Simulation summary

We ran r2SCAN + defect scattering theory on tantalum at the copper position (Ta_Cu) in copper dialuminide (CuAl2) [I4/mcm] (remark: not checked against measurements) and found that its direction-averaged residual resistivity per atomic percent in the dilute limit is 19.2 μΩ cm per at.%, its a-axis residual resistivity per atomic percent in the dilute limit is 19.9 μΩ cm per at.% and its residual resistivity increase per at.% of defects along [001], dilute limit is 17.8 μΩ cm per at.%.

When an O atom (bonded to 2 In, 1 Ga and 1 Zn; 3.51 Å from the defect) at an O vacancy holding one H (charge +1; as H on metal; the missing O was bonded to 1 In, 1 Ga and 2 Zn; nearest metals Zn at 1.9 Å, Zn at 2.0 Å, Ga at 2.9 Å, Ga at 3.0 Å and In at 3.7 Å) in a-InGaZnO (In:Ga:Zn = 4:2:3) is calculated with r²SCAN (remark: not checked against measurements; a learned potential made the glass; includes a lasting rearrangement of the glass; without the cell's charged background, about 0.2 eV higher per unit of positive charge; with the core hole its sign may differ), the O 1s binding energy shift in the initial-state approximation, relative to the O mean in the pristine film is 0.44 eV and the change in the atom's initial-state O 1s binding energy on introducing the defect is -0.03 eV.

When an O atom (bonded to 1 In and 2 Zn; to 2 In and 2 Zn without the defect; 3.61 Å from the defect) at an O vacancy holding two H (charge 0; as two H on metals; the missing O was bonded to 2 In and 1 Ga; nearest metals Ga at 1.7 Å, In at 2.0 Å, In at 2.4 Å, Ga at 3.3 Å and Zn at 3.8 Å) in low-density a-InGaZnO4 model with ρ = 4.75 g·cm⁻³ is calculated with LAK on r2SCAN geometries (remark: such values missed their lab check; a learned potential made the glass), the ¹⁷O NMR quadrupolar coupling parameter C_Q is 4.20 MHz.

When the reaction O-[C6H11]* + Ru(EtCp)2 → O-Ru(EtCp)* + [C6H11]EtCp (Ru(EtCp)2 = bis(ethylcyclopentadienyl)ruthenium) at a full inhibitor layer of 3-hexyne (bound by hexyne + H* → C6H11*; 2.7 per nm²), less one molecule per cell, on OH-terminated amorphous TiO2 (4.1 OH nm⁻²) (1.46 nm² surface unit cell, gas-phase pressure of 10 Pa) is calculated with transition-state theory on r2SCAN+rVV10 (remark: not checked against measurements; an unconfirmed saddle; one patch of a glass that a learned potential made; with estimated vibrations), the log10 of the first-order pre-exponential factor for reaction of the adsorbed species in s⁻¹ at 250 °C is 12.7 and the log10 of the first-order rate constant for reaction of the adsorbed species, in s⁻¹, at 250 °C is -9.3.

When Ta at the Σ7 (21-30)[0001] symmetric tilt grain boundary in hcp Ru (substitutional solute on the Ru site, 3.28 atoms nm⁻²) is calculated with LAK + Landauer transport (remark: the same calculation in r2SCAN missed its lab check on pure metals' clean boundaries; may not be converged), the solute-induced increase in specific grain boundary resistance is 0.102 fΩ m², the ASR (area-specific resistance) is 0.680 fΩ m², the average electron reflection coefficient is 49.9 % and the area-normalized Landauer conductance is 0.7342 ×10¹⁵ S/m².

We ran ωB97M-V without VV10//ωB97X-D3(BJ) on gaseous SnH3(NHtBu) (name: (tert-butylamido)trihydridotin) (remark: not checked against measurements) and found that its α_iso (static, electronic) is 14.9 Å^3.

When zirconium at the indium position (Zr_In) in cubic indium monoarsenide [F-43m] (chemical potentials referenced to the elemental phases) is calculated with rev-vdW-DF2 with HSE06 band edges (remark: not checked against measurements), the defect formation enthalpy with the Fermi energy at midgap is -0.54 eV and the stable charge state q at midgap E_F is 1 e.

We ran r2SCAN+rVV10//rev-vdW-DF2 on SiI2N(C(CH3)(NCH3))(CH3) adsorbed on Co/Si-terminated CoSi2(110) (remark: the same calculation in rev-vdW-DF2 missed its lab check; some starts fell apart, so it may be short-lived) and found that its formation energy with respect to gaseous CH4, NH3, SiH4, HI and H2 is 0.47 eV.

When migration of the iron interstitial in hafnium zirconate (HfZrO4) [Pc] (an ordered alloy, path: the lowest for long-range travel along one line, charge +3) is calculated with PBEsol (remark: a change of spin could lower the barrier; not checked against measurements), the migration barrier E_m is 3.09 eV.

We ran DD-PBE0 on a +2 charged peroxide defect (self-trapped holes) in amorphous indium gallium zinc oxide (In:Ga:Zn = 3:1:2) (within a few Å of an O atom contributing to the VBM, initially fourfold coordinated by Ga (1.97 Å) and Zn (1.97, 2.01, 2.03 Å)) (remark: a learned potential made the glass; not checked against measurements, and a related check on crystals missed; a single hole may be bound too weakly; one site in one model) and found that its effective two-electron correlation energy (U_eff) is -0.63 eV.

When the hafnium-hydrogen pair (Hf_Al–H_i) in sapphire (aluminium oxide) (charge 0, C3 symmetry, local vibrational mode: the 2nd highest of 2, 2-fold degenerate) is calculated with r²SCAN, the kinetic energy distribution (KED) fraction for the H atom in the defect is 0.93.

We ran r2SCAN+rVV10 on Ce-doped tetragonal ZrO2 (P42/nmc) with 6.25% of the cation sites substituted (lattice-matched to the polar phase's (111) plane under -3% biaxial strain, own minimum-energy orientation, cation disorder from a single Zr30Ce2O64 SQS) (remark: this method missed its lab check; the tetragonal cell is distorted, and is tetragonal only on average) and found that its average clamped static dielectric constant is 27.3, its out-of-plane static permittivity at fixed strain, fourfold axis about 55° from the film normal is 24.0, its smallest eigenvalue of the static ε_r tensor at zero strain change is 16.9, its middle eigenvalue of the static dielectric tensor at fixed strain is 27.7 and its largest eigenvalue of the static dielectric tensor at fixed strain is 37.3.